DFT results

transition-state theory on r2SCAN+rVV10 (no better than guessing on published processes) run on pair of bare W(110) and, as its reference, amorphous SiO2 with 4.1 OH/nm², initial uptake of bis(cyclopentadienyl)dimethylhafnium after the inhibitor 3-hexyne (100 Pa; a layer with a one-molecule gap in each cell wherever it stays), precursor pressure at the surface 10 Pa (remark: this method missed its lab check on sticking probabilities; first steps on ideal surfaces, not a film's selectivity; one patch of a glass that a learned potential made; the limits are for a further step that takes 1 s or no time; the slab has a lower form; this approach missed its lab check on selectivity; uptake on W(110) is rough) finished: lower limit of log_10[R_uptake(W(110))/R_uptake(SiO2)] at 350 °C = -22.3, upper limit of the log10 uptake-rate ratio W(110)/SiO2 at 350 °C = -21.3